Calculated properties

CsAt₂ in I4/mmm | r2SCAN shifted to the HSE06 gap + SOC | optical constant n at 589 nm 1.74
C₃₁H₁₆BF₁₃N₂ in P1 | r2SCAN+rVV10 shifted to the HSE06 gap | optical constant n at 589 nm 2.98
Bi₆CrO₁₂ in R3̄ | r2SCAN shifted to the HSE06 gap | optical constant n at 589 nm 1.86
K₄Os₂OCl₁₀ in I4/mmm | r2SCAN+rVV10 shifted to the HSE06 gap | optical constant n at 589 nm 3.59
Rb₂Fe₂Br₇ in P1 | r2SCAN+U+rVV10 shifted to the HSE06 gap | refractive index n at 39° from [100] (λ = 589 nm) 1.93 | refractive index at 589 nm in a direction 56° from the b axis 2.02 | refractive index at 589 nm at 36° to the c axis 2.14
OsOCl3 in P42/mnm | r2SCAN+rVV10 shifted to the HSE06 gap | optical constant n at 589 nm 5.75
KMn(PO4)2 in P-1 | r2SCAN+U shifted to the HSE06 gap | optical constant n at 589 nm 1.46
Na3Sr2TcO6 in C2/m | r2SCAN shifted to the HSE06 gap | optical constant n at 589 nm 1.12
KF5 in P-1 | r2SCAN shifted to the HSE06 gap | refractive index at 589 nm at 39° to the c axis 1.29 | refractive index at 589 nm in a direction 10° from the b axis 1.85 | refractive index n at 44° from [100] (λ = 589 nm) 2.15
ZrB₁₂H₁₂ in C2/c | r2SCAN shifted to the HSE06 gap | optical constant n at 589 nm 1.33
RbFe₂PdCl₈ in C2/m | r2SCAN+U+rVV10 shifted to the HSE06 gap | optical constant n at 589 nm 1.48
C₃₆H₃₄O₄ in P1̄ | r2SCAN+rVV10 shifted to the HSE06 gap | refractive index at 589 nm at 38° to the c axis 1.77 | refractive index at 589 nm in a direction 12° from the b axis 2.09 | refractive index n at 39° from [100] (λ = 589 nm) 5.83